Simulation summary

HSE gives a defect pair of Cl replacing O and Si replacing Zr in monoclinic zirconium(IV) oxide a metastable transition level below conduction band (+1/0) of 0.28 eV.
r2SCAN+SOC predicts that MnAgOS (space group P4/nmm, tetragonal) has an orbital moments (spins along c, Mn) of -0.013 μB, an orbital moments (spins along c, O) of 0.003 μB, an orbital moments (spins along a, Mn) of -0.004 μB and an orbital moments (spins along a, O) of 0.002 μB.
HSE gives Sn replacing As in SiAs4Se8 (space group F-43m, cubic) a transition level above valence band (+1/0) of 0.59 eV, a transition level below conduction band (+1/0) of 0.44 eV, a transition level above valence band (0/-1) of 0.72 eV and a transition level below conduction band (0/-1) of 0.31 eV.
r2SCAN with HSE06 band edges predicts that interstitial N in BaSiN2 (space group Cmce) (in the growth that favours it most) has a formation energy with Fermi level at valence band top (charge -3) of 11.46 eV.
r2SCAN+rVV10 gives 197Au Mössbauer spectroscopy of Sn2AuAgTe4 (space group P2/m, monoclinic) a quadrupole splitting (Au) of 0.21 mm/s, a field gradient Vzz (Au) of 1.97 ×10²¹ V/m² and a field gradient's asymmetry (Au) of 0.35.
r2SCAN+SOC predicts that C14 Laves phase Co2Ta has a magnetic anisotropy constant of -3.10 MJ/m³ and a magnetic anisotropy energy of -0.37 meV per magnetic atom.
r²SCAN predicts that Be2TeSe (space group I-42d) has a hole polaron mass of 0.63 m_e.
HSE gives WNiLa3O6S3 (space group P63/m, hexagonal) a sizes of the largest moments within atomic spheres (Ni) of 1.31 μB.
r²SCAN predicts that the 197Au Mössbauer spectrum of LaAu2Al (space group R-3m) has a quadrupole splitting (Au) of 1.25 mm/s, a field gradient Vzz (Au) of 11.8 ×10²¹ V/m² and a field gradient's asymmetry (Au) of 0.00.
r2SCAN+SOC predicts that PdNi5Fe6 (space group Cmmm, orthorhombic) has an orbital moments (spins along c, Pd) of 0.028 μB and an orbital moments (spins along b, Pd) of 0.028 μB.
r²SCAN predicts that Fe4Pt5Au (space group P4/mmm) has a field gradient Vzz (Au) of 2.24 ×10²¹ V/m², a field gradient's asymmetry (Au) of 0.00, a quadrupole coupling size (Au) of 29.6 MHz and a highest NQR line (Au) of 14.8 MHz.
r²SCAN gives ZnLi6O4 (space group P42/nmc, tetragonal) a hole Frohlich coupling of 5.68.
r²SCAN predicts that Y2Pt2Au (space group P4/mbm) has a field gradient Vzz (Pt) of 24.6 ×10²¹ V/m², a field gradient's asymmetry (Pt) of 0.22, a field gradient Vzz (Au) of 27.7 ×10²¹ V/m² and a field gradient's asymmetry (Au) of 0.00.
r2SCAN+SOC predicts that GaFeRu2 (space group P4/mmm, tetragonal) has an orbital moments (spins along a, Fe) of 0.056 μB.
r2SCAN+rVV10 with HSE06 band edges predicts that a Bi2Te2Se/In2Se3-oct heterobilayer has an electron barrier from the lower sheet into the upper of 0.105 eV.
r²SCAN gives GaAlN2 (space group P3m1) (remark: signs depend on the cell's orientation) a second-harmonic coefficient (d31) of -0.70 pm/V and a second-harmonic coefficient (d33) of -0.18 pm/V.
r2SCAN+SOC gives AgPd9V2 (space group P4/mmm, tetragonal) a magnetic anisotropy constant of -0.017 MJ/m³ and a magnetic anisotropy energy of -0.0096 meV per magnetic atom.
r²SCAN gives Sc2HfNiIr2Al3 (space group Amm2) a field gradient Vzz (Ir) of 31.8 ×10²¹ V/m², a field gradient's asymmetry (Ir) of 0.14, a quadrupole coupling size (Ir) of 627 MHz and a highest NQR line (Ir) of 315 MHz.
r²SCAN gives Li2IrF6 (dilithium hexafluoroiridate) (space group P42/mnm, tetragonal) a quadrupole coupling size (Ir) of 839 MHz and a highest NQR line (Ir) of 421 MHz.
r2SCAN+SOC gives RuFe2Hf3 (space group P4/mmm, tetragonal) an orbital moments (spins along a, Fe) of 0.011 μB.
r2SCAN+SOC gives WMnP (space group Pnma) an orbital moments (spins along c, W) of -0.031 μB, an orbital moments (spins along c, Mn) of 0.059 μB and an orbital moments (spins along b, W) of -0.009 μB.
HSE06+SOC predicts that electrons in InSbTe2 (space group R3m) has a Seebeck coefficient at 900 K (doping 1e+18 per cm³) of 2 μV/K and a Seebeck coefficient at 900 K (doping 1e+19 per cm³) of -8 μV/K.
GW (G0W0 from HSE06) predicts that SnAg2TeSe2 (space group Cmc21, orthorhombic) has a calculated band gap of 1.07 eV.
r2SCAN+SOC predicts that n-type conduction in AgLaSb2 (space group P4/nmm, tetragonal) (remark: The undoped crystal's own electrons and holes change the coefficient by 10 μV/K or more up to 10²¹ per cm³ at 300 K, up to 10²¹ at 600 K and up to 10²¹ at 900 K, and the second set's often at heavier doping and lower temperature too. Those values, of which some even have their sign reversed, hang on the overlap, and on giving electrons and holes the same relaxation time. r2SCAN can close a real gap) has a Seebeck coefficient at 900 K (doping 1e+18 per cm³) of -29 μV/K, a Seebeck coefficient at 900 K (doping 1e+19 per cm³) of -29 μV/K, a Seebeck coefficient at 900 K (doping 1e+20 per cm³) of -27 μV/K and a Seebeck coefficient at 900 K (doping 1e+21 per cm³) of -10 μV/K.
r²SCAN predicts that Pd6Cu2Au (space group Fmmm) has a quadrupole coupling size (Au) of 60.5 MHz and a highest NQR line (Au) of 33.2 MHz.
DD-RSH-CAM predicts that a vacant O site in TaMgLaSrO6 (space group Pc, monoclinic) (Wyckoff position 2a (0.0, 0.48, 0.79)) has a transition level below conduction band (-1/-2) of 0.60 eV.
r2SCAN+SOC gives Y2CoSe (space group Cmcm) an orbital moments (spins along a, Co) of 0.066 μB.
r2SCAN+SOC gives CoFe3Mo2 (space group P63/mmc, hexagonal) a magnetic anisotropy constant of -0.72 MJ/m³ and a magnetic anisotropy energy of -0.086 meV per magnetic atom.
r²SCAN predicts that Al8Ir2W (space group Immm, orthorhombic) has a field gradient's asymmetry (W) of 0.18, a field gradient Vzz (Ir) of 16.3 ×10²¹ V/m², a field gradient's asymmetry (Ir) of 0.98, a quadrupole coupling size (Ir) of 322 MHz and a highest NQR line (Ir) of 185 MHz.
r²SCAN predicts that Y3Ir2Al9 (space group Immm) has a field gradient Vzz (Ir) of 15.5 ×10²¹ V/m², a field gradient's asymmetry (Ir) of 0.97, a quadrupole coupling size (Ir) of 306 MHz and a highest NQR line (Ir) of 176 MHz.
r2SCAN+SOC predicts that YFe2Al2B (space group P4/mmm) has an orbital moments (spins along c, Fe) of 0.035 μB.
r²SCAN gives InIr2Zr2 (space group P4/mbm, tetragonal) a quadrupole coupling size (Ir) of 246 MHz and a highest NQR line (Ir) of 133 MHz.